Simulation summary

bare W(110) surface, reaction Hf(MeCp)2Me(OMe) → C14H19HfO* + H* (by C-H scission; Hf(MeCp)2Me(OMe) = methoxo(methyl)bis(methylcyclopentadienyl)hafnium) at a full inhibitor layer of ethanol (bound by EtOH → C2H5O* + ½ H2; 6.7 per nm²), less one molecule per cell,, 1.48 nm² supercell, gas pressure 10 Pa by transition-state theory on rev-vdW-DF2//r2SCAN+rVV10 (remark: not checked against measurements; a product has no bond to the surface, and might desorb; assumes that the H is carried off; the reference layer relaxed to a lower form; with estimated vibrations) => log10(r_net / s⁻¹) per site at 150 °C, competing reactions neglected -22.0, log10(r_net / s⁻¹) per site at 250 °C, competing reactions neglected -18.6, log10(r_net / s⁻¹) per site at 350 °C, competing reactions neglected -16.3